1. TiTaAlC [P-6m2], substitutional Mn impurity at the Ti site, 1 out of 8: r2SCAN meta-GGA DOS within ~0.4 eV of E$_{F}$ 0.336 states/eV per atom, spin polarization near the Fermi level 6.24 %, total spin magnetic moment of the cell 3.174 Bohr magnetons, highest spin magnetic moment among all atomic sites 3.122 Bohr magnetons
2. Tl4CdHgSi2Te8 [P-42m]: DFT (PBEsol) formation enthalpy -0.2 eV atom⁻¹
3. C15 ZrMo2 [Fd-3m], V substituting for Zr, 1 in 8: DFT-LDA DOS within ~0.4 eV of E$_{F}$ 0.708 states/eV per atom
4. Y$_{3}$Cu$_{2}$In$_{3}$(10-10) surface [P-62m], t$_{film}$ = 19.4 Å: PET-OMat-S (machine-learned potential) E$_{surf}$ 1.2 J/m^2
5. YWN$_{2}$ [Pnma], substitutional O impurity at the N site (next to 3 W and 3 Y), 1 out of 16: r2SCAN meta-GGA energy of substitution -1.8 eV
6. AlB2-type VB2 [P6/mmm], (10-11) surface, 15.6 Å film: r2SCAN meta-GGA E$_{surf}$ 2.2 J/m^2
7. MnCo2Al3 [P4/mmm]: r2SCAN meta-GGA (remark: doubtful) DOS within ~0.2 eV of E$_{F}$ 0.387 states/eV per atom, spin polarization near the Fermi level -27.28 %, G$_{Hill}$ 101.2 GPa, modulus of elasticity (Hill average) 239.1 GPa, C$_{11}$ 202.0 GPa, C$_{12}$ 85.25 GPa
8. 3R-ScCuO$_{2}$(11-20) surface, t$_{film}$ = 4.8 Å: PET-OMAD-S+D3(BJ) (machine-learned potential) E$_{surf}$ 1.6 J/m^2
9. NbS (niobium monosulfide) [P-3m1], substitutional Hf impurity at the Nb site, 1 out of 18: r²SCAN+SOC energy of substitution -1.0 eV
10. Ca$_{4}$Cu$_{2}$S$_{5}$O [C2/m]: DFT (PBEsol) (remark: doubtful: the cell and its end members may not have kept one structure) mixing enthalpy with respect to Immm Ca$_{2}$CuO$_{3}$ and Immm Ca$_{2}$CuS$_{3}$ 20.11 meV per atom
11. BaIn [Cmcm]: r2SCAN meta-GGA DOS within ~0.2 eV of E$_{F}$ 0.308 states/eV per atom
12. La2Ni3PtGe4 [C222], Si substituting for Ge (site 1 of 3), 1 in 12: r2SCAN meta-GGA DOS within ~0.4 eV of E$_{F}$ 0.573 states/eV per atom
13. Sc$_{2}$C (discandium carbide) [P-3m1], substitutional vanadium impurity at the Sc site, 1 out of 18: rev-vdW-DF2 DOS within ~0.4 eV of E$_{F}$ 0.913 states/eV per atom
14. SrWO4 [C2/c], Ag substituting for Sr, 1 in 4: DFT (PBEsol) total spin magnetic moment of the cell 1 Bohr magnetons, highest spin magnetic moment among all atomic sites 0.391 Bohr magnetons
15. Rh3PtTe8 [C2/m]: rev-vdW-DF2 DOS within ~0.4 eV of E$_{F}$ 0.457 states/eV per atom
16. Sr$_{4}$HgPb$_{2}$ [R-3m], substitutional In impurity at the Pb site, 1 out of 8: MS1 (remark: doubtful) total spin magnetic moment of the cell 0.330 Bohr magnetons, highest spin magnetic moment among all atomic sites 0.034 Bohr magnetons
17. Mg2Y3Sc [P4/mmm], neutral Y-on-Sc antisite, 54-atom cell, from the pure elements: WC (remark: doubtful: it includes the strain energy of another functional's geometry) ΔE$_{f}$ -0.1 eV
18. HgTe (mercury telluride) [F-43m]: TM computed gap between the highest occupied and lowest unoccupied levels 0.000 eV
19. Zr$_{3}$W$_{3}$N$_{4}$(100) surface [C2], t$_{film}$ = 3.9 Å: MACE-MPA-0 (machine-learned potential) E$_{surf}$ 1.7 J/m^2
20. VNb$_{2}$TaC$_{4}$ [R-3m], substitutional Ge impurity at the C site (next to 3 Nb and 3 Ta), 1 out of 16: DFT-LDA (remark: doubtful: it includes the strain energy of another functional's geometry) energy of substitution 4.1 eV
21. SrPd$_{2}$GaSn [P4/nmm], neutral Pd vacancy (4-fold site), supercell of 30 atoms: DFT (PBEsol) mean outward relaxation of the nearest neighbours around the defect -0.181 Å, largest displacement of a host atom 0.214 Å
22. Ag$_{7}$Al(100) surface [I4/mmm], t$_{film}$ = 6.1 Å: r²SCAN+SOC (remark: doubtful: it includes the strain energy of another functional's geometry) E$_{surf}$ 1.1 J/m^2
23. Fe$_{3}$InSnPb [Amm2]: PET-OMat-S (machine-learned potential) atomic volume 19 Å³/atom
24. Na$_{3}$Ca$_{3}$AlAs$_{4}$ [P6$_{3}$mc], substitutional Si impurity at the As site (4-fold site), 1 out of 16: r2SCAN meta-GGA (remark: doubtful: the moment doesn't fit the electron count, so bands are partly filled on this k-mesh) computed max. energy gap near E$_{F}$ 1.109 eV, computed gap between the highest occupied and lowest unoccupied levels 0.000 eV